At the DFT-PBE level, Ta2NbVO10 (Pm) (-0.75% uniaxial strain parallel to [001]) shows an energy relative to the unstrained cell of 0.514 meV/atom and a uniaxial stress, positive in tension of -1.497 GPa.

According to DFT-PBE, Ti3SiO8 (C2/m) (in the unit cell of Ge3SiO8) has an electron effective mass of 0.83 electron masses.